crystal & symmetry & case & method & average volume per atom [A^3/atom] \\
\hline
As1 Ca1 O6 Sb1 & P312, No. 149 & - & DFT (r2SCAN) & 12.5 \\
IrN2 & P21/c & +0.5% uniaxial strain along [010] & DFT-PBEsol & 9.1 \\